Task: estimate the PET-OMAD-S+D3(BJ) (machine-learned potential) result for a sheet of Pd2PtSeS5 (remark: doubtful: the cell and its end members may not have kept one structure).
Answer: energy of mixing from Pt3SeS5 and Pd3SeS5 as such sheets -2.445 meV/atom

Task: estimate the DFT (PBE) result for zinc-blende SiGe (space group F-43m).
Answer: lattice constant a 5.612 Å, density 3.785 g/cm³, mean distance to the nearest neighbour 2.430 Å and shortest distance between two atoms other than H 2.430 Å

Task: estimate the DFT (PBEsol) result for the (001) rock salt scandium monosulfide surface (7.7 Å thin film).
Answer: density of states within about 0.2 eV of the Fermi level 0.458 states/eV per atom

Q: What does HSE06@PBE give for the (100) Nb2CO2Se surface (space group P2_1) (10.9 Å thin film)?
A: The calculated smallest direct gap is 1.695 eV.

Q: What does DFT-LDA give for a neutral Ba vacancy in BaSrNiAsO6 (space group F-43m) (40-atom cell) (remark: doubtful)?
A: The density of states within about 0.4 eV of the Fermi level is 0.647 states/eV per atom.

Q: What does DFT (PBE) give for Sr3CdIrO6 (space group R-3c)?
A: The largest spin moment on one atom is 0.526 μB.

Task: estimate the PET-OMat-S (machine-learned potential) result for a neutral lead antisite on the titanium site in tetragonal PTO (in-plane strain: +2% biaxial, plane: (001), cell size: 40 atoms, μ_i = μ_i(pure element)) (remark: doubtful: it relaxed to a cell whose proportions differ from the given one's by over 8%).
Answer: formation energy 7.20 eV

Task: estimate the DFT-LDA result for the (100) surface of In3AsSb2 (space group I-4m2) (9.1 Å film) (remark: doubtful: it includes the strain energy of another functional's geometry).
Answer: surface energy 0.54 J/m²

Task: estimate the DFT-LDA result for the (110) FePtGa2 surface (space group P4/mmm) (6.3 Å thin film) (remark: doubtful: it includes the strain energy of another functional's geometry).
Answer: surface energy 1.61 J/m²

Task: estimate the DFT (PBEsol) result for LiPt (space group P-6m2).
Answer: density of states within about 0.2 eV of the Fermi level 0.312 states/eV per atom and mean Fermi velocity 8.530 10⁵ m/s

Q: What does r2SCAN meta-GGA give for Co substituting for Cu in AlCu (space group P-6m2) (1 in 18)?
A: The substitution energy is -0.55 eV.

Q: What does PBE+D3(BJ) give for a freestanding sheet of BiSb3Se2Te4 (space group Cm) (2L)?
A: The cleavage energy is 0.45 J/m².

Q: What does HSE06@PBE give for K2MgH2F2 (space group I4/mmm)?
A: The calculated smallest direct gap is 6.054 eV.

Task: estimate the DFT (PBEsol) result for the (11-20) surface of CoSe (space group P63/mmc) (5.3 Å film).
Answer: calculated band gap 0.00 eV

Q: What does PBE0@PBE give for the (10-10) GaAl5N6 surface (space group P31m) (14.1 Å thin film)?
A: The electron affinity is 2.28 eV.

In the lab, bulk GeO2 (rutile, P42/mnm) shows an optical gap of 5.35 eV (direct-allowed transition).
Task: estimate the HSE06@PBE result for the (101) rutile germania surface (4.8 Å thin film).
Answer: calculated band gap 5.28 eV

Q: What does revTPSS give for Mg2GeZnO4 (space group P2/m) (remark: doubtful: it includes the strain energy of another functional's geometry)?
A: The formation energy is -1.83 eV per atom.

Task: estimate the DFT (PBE) result for the (100) surface of TaNbCN (space group Imm2) (4.5 Å film).
Answer: surface energy 2.77 J/m²

Q: What does r2SCAN meta-GGA give for the (11-20) surface of TaMoCN (space group P-6m2) (4.4 Å film)?
A: The surface energy is 2.88 J/m².

Q: What does PET-OMat-S (machine-learned potential) give for W2MoSi6 (space group I4/mmm)?
A: The volume is 13.6 Å³ per atom.

Q: What does LAK give for the (0001) surface of Ag3AuS2 (space group R32) (11.0 Å film)?
A: The ionization potential is 5.80 eV.

Q: What does MACE-MPA-0+D3(BJ) (machine-learned potential) give for a neutral Li vacancy in LiBr (space group I4/mmm) (under +2% of biaxial strain in the (001) plane, 32-atom cell, Br-rich)?
A: The formation energy is -0.06 eV.

Task: estimate the DFT (PBEsol) result for the (010) HfZrTiN3 surface (space group Imm2) (4.4 Å thin film).
Answer: surface energy 1.61 J/m²

Q: What does PET-OMAD-S (machine-learned potential) give for GaAlS3 (space group Cm)?
A: The volume is 18.8 Å³ per atom.